* gaseous YCl3(thf), thf: tetrahydrofuran: PBE0-D3(BJ) d_Y-Cl (central atom-ligand bond) 2.465 Å, d_Y-O (central atom-ligand bond) 2.267 Å, intrinsic atomic orbital partial charge on the central yttrium 1.22 e, Q_Bader of the central Y 2.16 e
* H_i in a-In-Ga-Zn-O (In:Ga:Zn = 4:2:3): HSE06 (remark: a learned potential made the glass; not checked against measurements; the RPA puts such levels lower in energy) sample-to-sample spread (1σ) in the +1/-1 transition level, with each charge at its most stable site and only the hydride form at charge -1 0.19 eV